Calculated properties

non-crystalline InGaZnO4, O atom (neighbours Zn at 1.93 Å (which has 4 O), Zn at 2.04 Å (4 O), Zn at 2.09 Å (5 O), In at 2.13 Å (5 O); 2.58 Å from the defect) at an O vacancy holding one H (charge +1; as H on metal; the missing O was bonded to 2 In, 1 Ga and 1 Zn; nearest metals Ga at 2.0 Å, In at 2.3 Å, Zn at 2.3 Å, In at 2.4 Å and Zn at 3.3 Å) by r2SCAN ΔSCF (remark: not checked against measurements; a learned potential made the glass; without the cell's charged background, about 0.2 eV higher per unit of positive charge) -> O 1s binding energy relative to the average for oxygen in the defect-free film 0.40 eV
(101) surface of α-cristobalite SiO2 with a single-silanol density of 4.9 nm⁻², O atom (in Cl2HOZr; bonded to H and Zr; donating an H bond to O) of the adsorbed product of the step O-ZrCl3* + H2O → O-ZrCl2(OH)* + HCl (earlier: ZrCl4 binds at O-H and loses Cl as HCl), coverage 0.61 × 10¹⁴ cm⁻² by HSE06 ΔSCF on r2SCAN+rVV10 geometries (remark: not checked against measurements; the product may have lower forms) -> XPS chemical shift of O 1s vs. O bonded to 2 H in H2O(g) -2.98 eV